Simulation summary

PET-OMat-S (machine-learned potential) run on monoclinic Cr2NaS4 in No. 10, (110) facet, 9.0 Å thick layer finished: γ_surf = 0.40 J/m^2
PBEsol run on MgCdTe2 in R3m, (11-20) surface, 4.6 Å film finished: VBM depth below vacuum = 5.67 eV